Computed values

| formula | space group | system | method | remark | result |
|---|---|---|---|---|---|
| AlIn₃O₆ | R3, #146 | - | DFT (PBE) | doubtful: it includes the strain energy of another functional's geometry | formation energy -1.79 eV/atom |
| inverse spinel Ga₂MgO₄ | Imma, #74 | +0.75% [001] uniaxial strain | PET-OMAD-S (machine-learned potential) | - | volume 10.2 Å³/atom |
| Ge₂SSe | Pmc2₁, #26 | - | rev-vdW-DF2 | - | volume 22.2 Å³/atom |
| GaBN₂ | R3m, #160 | - | DFT (PBEsol) | - | static dielectric constant 10.9 |
| Al₂SeS | P6̄m2, #187 | -3.6% biaxial (0001) strain at constant perpendicular cell length | DFT-LDA | - | energy relative to the unstrained cell 26.76 meV/atom; mean in-plane stress, positive in tension -5.718 GPa |
| SnZrPb₂O₆ | R3m, #160 | under biaxial strain of +1.6% in the (0001) plane | DFT-LDA | - | volume 14.1 Å³/atom |
| ZnSiO₃ | C2/m, #12 | +3% [010] uniaxial strain | DFT (PBEsol) | - | theoretical smallest direct gap 2.640 eV |
| CaCsH₃ | Pm3̄m, #221 | - | DFT (PBEsol) | - | volume 18.7 Å³/atom |